Calculated properties

wurtzite gallium nitride (P6₃mc, no. 186), Ru interstitial defect, charge 0; DFT-r2SCAN (remark: such values missed their lab check; the ground state's spin is unsure); initial-state N 1s binding-energy shift from the perfect crystal (one atom 4.1 Å from the defect's centre): -0.24 eV
β-silicon nitride (P6₃/m, no. 176), Ge substitutional on Si next to a Ge substitutional on Si, charge -2; DFT-r2SCAN (remark: such values missed their lab check); initial-state N 1s binding-energy shift from the perfect crystal (one atom 1.0 Å from the defect's centre): -1.49 eV; initial-state N 1s binding-energy shift from the perfect crystal (one atom 2.0 Å from the defect's centre): -1.73 eV; initial-state N 1s binding-energy shift from the perfect crystal (one atom 2.6 Å from the defect's centre, the 3rd highest in value of 3 sorts there): -3.33 eV; initial-state N 1s binding-energy shift from the perfect crystal (one atom 2.6 Å from the defect's centre, the 2nd highest in value of 3 sorts there): -1.79 eV; initial-state N 1s binding-energy shift from the perfect crystal (one atom 2.6 Å from the defect's centre, the highest in value of 3 sorts there): -0.88 eV; initial-state Si 2p binding-energy shift from the perfect crystal (one atom 2.6 Å from the defect's centre, the lower in value of 2 sorts there): -1.28 eV